Simulation summary

Q: What does sX-LDA give for tetragonal AlGa<sub>2</sub>In<sub>2</sub>Sb<sub>5</sub> (I-4m2)?
A: The calculated VBM–CBM gap is 0.33 eV.